Computed values

compound & system & method & remark & result \\
\hline
amorphous CaMgSi2O6 & one N2 molecule, at one cell's bottleneck, in a ring of 1 Ca, 1 Mg, 4 Si and 6 O atoms, centred 1.71 Å from the nearest atom of the undisturbed glass, closest contact N to Ca 2.47 Å, at the transition state & r2SCAN+rVV10 & a learned potential made the glass; bonds of the glass change & highest harmonic vibrational wavenumber of the guest in the rigid glass 2450 cm⁻¹; harmonic vibrational frequency of the guest's 2nd highest mode with the glass atoms frozen 340 cm⁻¹; 3rd highest harmonic vibrational wavenumber of the guest in the rigid glass 290 cm⁻¹; 4th highest harmonic vibrational wavenumber of the guest in the rigid glass 220 cm⁻¹; 5th highest harmonic vibrational wavenumber of the guest in the rigid glass 150 cm⁻¹ \\
amorphous GeSe2 & one CO2 molecule, at one cell's bottleneck, centred 2.13 Å from the nearest atom of the undisturbed glass, closest contact O to Se 2.97 Å, at the transition state & r2SCAN+rVV10 & a learned potential made the glass & 7th highest harmonic vibrational wavenumber of the guest in the rigid glass 110 cm⁻¹; 8th highest harmonic vibrational wavenumber of the guest in the rigid glass 70 cm⁻¹ \\
amorphous-phase GeS₂ & one CH4 molecule, at one cell's bottleneck, in a ring of 12 Ge and 12 S atoms, centred 2.61 Å from the nearest atom of the undisturbed glass, closest contact H to S 2.55 Å, at the transition state & r2SCAN+rVV10 & a learned potential made the glass & highest harmonic vibrational wavenumber of the guest in the rigid glass 3190 cm⁻¹; harmonic vibrational frequency of the guest's 2nd highest mode with the glass atoms frozen 3140 cm⁻¹; 3rd highest harmonic vibrational wavenumber of the guest in the rigid glass 3120 cm⁻¹; 4th highest harmonic vibrational wavenumber of the guest in the rigid glass 3000 cm⁻¹; 5th highest harmonic vibrational wavenumber of the guest in the rigid glass 1530 cm⁻¹; 6th highest harmonic vibrational wavenumber of the guest in the rigid glass 1530 cm⁻¹ \\
amorphous As2Se3 & one triplet O2 molecule, at one cell's lowest site, centred 2.79 Å from the nearest atom of the undisturbed glass, closest contact O to As 2.81 Å, at rest & r2SCAN+rVV10 & a learned potential made the glass; the search can miss sites where the gas takes an electron or reacts & highest harmonic vibrational wavenumber of the guest in the rigid glass 1470 cm⁻¹; harmonic vibrational frequency of the guest's 2nd highest mode with the glass atoms frozen 170 cm⁻¹; 3rd highest harmonic vibrational wavenumber of the guest in the rigid glass 120 cm⁻¹; 4th highest harmonic vibrational wavenumber of the guest in the rigid glass 80 cm⁻¹; 5th highest harmonic vibrational wavenumber of the guest in the rigid glass 70 cm⁻¹; 6th highest harmonic vibrational wavenumber of the guest in the rigid glass 40 cm⁻¹ \\
amorphous-phase MgAl₂O₄ & one H2 molecule, static geometry at the minimum-energy site of one simulation cell, centre 2.45 Å from the closest atom of the guest-free glass, closest contact H···O = 2.28 Å & r2SCAN+rVV10 & a learned potential made the glass & highest harmonic vibrational wavenumber of the guest in the rigid glass 4270 cm⁻¹; harmonic vibrational frequency of the guest's 2nd highest mode with the glass atoms frozen 640 cm⁻¹; 3rd highest harmonic vibrational wavenumber of the guest in the rigid glass 550 cm⁻¹; 4th highest harmonic vibrational wavenumber of the guest in the rigid glass 500 cm⁻¹; 5th highest harmonic vibrational wavenumber of the guest in the rigid glass 400 cm⁻¹; 6th highest harmonic vibrational wavenumber of the guest in the rigid glass 290 cm⁻¹ \\
amorphous-phase Ta₂O₅ & one He atom, at one cell's bottleneck, in a ring of 6 Ta and 6 O atoms, centred 1.73 Å from the nearest atom of the undisturbed glass, closest contact He to O 2.09 Å, at the transition state & r2SCAN+rVV10 & a learned potential made the glass & highest harmonic vibrational wavenumber of the guest in the rigid glass 670 cm⁻¹; harmonic vibrational frequency of the guest's 2nd highest mode with the glass atoms frozen 340 cm⁻¹ \\
amorphous-phase SnO₂ & one He atom, static geometry at the minimum-energy site of one simulation cell, centre 1.9 Å from the closest atom of the guest-free glass, closest contact He···O = 2.27 Å & r2SCAN+rVV10 & a learned potential made the glass & highest harmonic vibrational wavenumber of the guest in the rigid glass 490 cm⁻¹; harmonic vibrational frequency of the guest's 2nd highest mode with the glass atoms frozen 300 cm⁻¹; 3rd highest harmonic vibrational wavenumber of the guest in the rigid glass 160 cm⁻¹ \\